a 4-atom Sb cluster on bare rutile TiO2(110), lowest flat-lying form
functional: r2SCAN+rVV10
remark: depends on the slab's thickness
shortest Sb-Sb distance within the cluster: 2.84 Å
shortest distance to a surface O atom: 2.04 Å
net Bader charge on the cluster: 0.77 e
net Hirshfeld spin moment on the cluster: 0.0 μB
adhesion energy against the free cluster frozen in this shape (positive if bound): 2.39 eV